| crystal | space group | case | method | Seebeck coefficient at 600 K and an electron concentration of 10²⁰ cm⁻³ with a scattering rate proportional to the density of states [uV/K] | p-type Seebeck coefficient S (10²⁰ cm⁻³, 600 K, DOS-proportional scattering) [uV/K] |
|---|---|---|---|---|---|
| platinum uranium oxide (PtUO4) | Immm | temperature: 600, doping: 20 | scattering in proportion to the density of states in r2SCAN with spin-orbit coupling | -380 | 157 |
| sulvanite-type Cu3TaSe4 | P-43m | temperature: 600, doping: 20 | scattering in proportion to the density of states in r2SCAN with spin-orbit coupling | -266 | 199 |
| tin sulfide (SnS2) | P63/mmc | temperature: 600, doping: 20 | scattering in proportion to the density of states in r2SCAN with spin-orbit coupling | -171 | 384 |
| KNa2Ag3Sb2 | R-3m | temperature: 600, bands: hse06, doping: 20 | Boltzmann transport with scattering in proportion to the density of states (r2SCAN's bands fitted to HSE06's, with spin-orbit coupling) | -77 | 33 |
| cassiterite (SnO2) | - | temperature: 600, doping: 20 | scattering in proportion to the density of states in r2SCAN with spin-orbit coupling | -36 | 191 |
| PbTe | P63/mmc | temperature: 600, bands: hse06, doping: 20 | Boltzmann transport with scattering in proportion to the density of states (r2SCAN's bands fitted to HSE06's, with spin-orbit coupling) | -2 | -53 |